First-principles data

Calculations on silicon-site magnesium paired with interstitial oxygen in beta-trisilicon tetranitride (P63/m, no. 176) (charge -1, spin 1/2, about Cs symmetry, nucleus: N with 1 O at 1.34 Å, 2 Si at 1.79 Å and 1 Mg at 2.22 Å, 1.34 Å from the atom with the most spin) with PBEsol on HSE06 geometries yield an isotropic part of the nitrogen-14 hyperfine tensor of 8.89 MHz, a dipolar hyperfine coupling T of ¹⁴N (A∥ = A_iso + 2T) of 12.6 MHz, an e²Qq/h (¹⁴N) of 4.00 MHz and a ∫(ρ↑ − ρ↓) dV over the atom's Voronoi cell of 0.243 electrons. Calculations on silicon-site gallium paired with silicon-site phosphorus in α-quartz silicon(IV) oxide (P3221, no. 154) (charge +1, spin 1/2, about C1 symmetry, nucleus: Si with 4 O at 1.59 to 1.69 Å, 1.69 Å from the atom with the most spin) with PBEsol on HSE06 geometries (remark: HSE06, which gave the structure, may spread the hole too far; the isotropic part lacks core polarization) yield an isotropic hyperfine interaction with the ²⁹Si nucleus of 22.6 MHz and an A_dip(²⁹Si) (A∥ = A_iso + 2A_dip) of -0.37 MHz. With HSE06 on r2SCAN+rVV10 geometries, we obtain for a bilayer of GaSe-type In2SeTe (Se-In-In-Te from the bottom) in AbbA BccB stacking (stacking written from the bottom layer up, anion sites capitalized) (remark: not checked against measurements) a calculated bandgap energy of 1.5 eV. With transition-state theory on r2SCAN+rVV10, we obtain for the reaction Ge-Se + H2S → Ge-SH + H-Se of one molecule with one Ge-Se bond in amorphous GeSe2 (at one 2.39 Å bond picked as typical, with the attacked Ge bonded to 4 Se, and the leaving Se to 2 Ge at an angle of 80° to the bond) (remark: not checked against measurements; a learned potential made the glass; no tunnelling or back reaction) a log10 of the pre-exponential factor in s⁻¹ at 900 °C, including the zero-point contribution of 12.6. Calculations on an added oxygen atom in amorphous Ir45Ta55 (averaged over structural models, excluding tunneling) with RPBE + harmonic transition-state theory on rescaled r2SCAN geometries and vibrations (remark: not checked against measurements; the glass itself settled at a site, which makes this unsure; a most stable site has a host atom moved to another place, and a lower one may have been missed; a site's energy may be too low, if the glass itself settled; for H in metallic glasses such barriers are mostly above the measured ones; a learned potential made the glass; may be off by several orders of magnitude) yield a log10 diff. coeff. (m²/s) at 25 °C of -41.6, a log10 diff. coeff. (m²/s) at 100 °C of -34.6 and a log10 diff. coeff. (m²/s) at 400 °C of -22.1. Calculations on oxygen-site fluorine paired with oxygen-site fluorine in o-hafnium dioxide (Pca21, no. 29) (charge -1, spin 1/2, on the O site with 3 Hf at a mean 2.10 Å and the O site with 4 Hf at a mean 2.18 Å, about C1 symmetry, nucleus: Hf with 5 O at 2.10 to 2.21 Å and 2 F at 2.12 to 2.20 Å, 3.44 Å from the atom with the most spin) with DD-PBE0 on HSE06 geometries (remark: this charge is never the stable one; the electron may be partly the host's own) yield a ∫(ρ↑ − ρ↓) dV over the atom's Voronoi cell of 0.171 electrons. With r2SCAN meta-GGA, we obtain for interstitial B at the (112)[1-10] symmetric tilt grain boundary in C11b WSi2 (one solute atom per 0.82 nm²) (remark: not checked against measurements) a segregation energy at the most stable site, relative to an interstitial site in bulk WSi2 (negative = favourable) of -1.86 eV. With r2SCAN on r2SCAN+rVV10 geometries, we obtain for a C atom (in CH3Al; bonded to 3 H and Al) of the adsorbed product of the step AlMe2* → AlMe* + Me* (earlier: AlMe3 monomer dissociates at its bond to Me) on pristine tungsten (110) substrate (coverage = 0.88/nm2) (remark: the product may have lower forms; a charge-transfer final state, so the main line may lie higher) a Q_Bader of C (final state, incl. core-hole charge) of -1.38 e and an adsorbate's uptake of Bader electrons in response to core ionisation (overstates the charge transfer) of 0.94. With LAK on r2SCAN geometries, we obtain for a Zn atom (bonded to 4 O; 2.62 Å from the defect) at interstitial H (charge +1; as a hydroxyl; nearest metals In at 2.6 Å, Zn at 2.6 Å, In at 2.7 Å, In at 2.7 Å and In at 3.0 Å) in indium zinc oxide (amorphous, 2 In per 1 Zn) (remark: such values missed their lab check; a learned potential made the glass; includes a lasting rearrangement of the glass) a ⁶⁷Zn quadrupolar coupling constant C_Q of 41.2 MHz. Calculations on a tetragonal PbZr0.5Ti0.5O3(001) thin film (space group P4mm) with iridium (001) top and bottom electrodes shorted together (16 cation planes thick, ending in (Zr,Ti)O2 below and PbO above, ordered alloy, fcc Ir strained to fit the film, abrupt single-domain model) with LDA on r2SCAN+rVV10 geometries (remark: not checked against measurements; a band edge is near the Fermi level in r2SCAN+rVV10, so carriers may spill into the film; such voltages were far off in lab checks, mostly with the wrong sign) yield a V_bi at D = 0 (top electron barrier minus bottom) of 0.72 V. Calculations on scandium-site strontium in cubic scandium(III) oxide (site 8a, first coordination shell 6 × O, average site–O distance 2.12 Å) with r2SCAN with HSE06 band edges (remark: a lower state may be missing; this method missed its lab check) yield a lower end of the stable charge-state range of -1 e. Calculations on the reaction Mo((CH3)3CN)2(N(CH3)2)2* + H* → Mo((CH3)3CN)2(N(CH3)2)* + HN(CH3)2* on Mo/Si-terminated tetragonal MoSi2(110) with RPBE//rev-vdW-DF2 (remark: this method puts whole depositions too far uphill) yield a ΔE_rxn (species adsorbed separately) of -1.91 eV.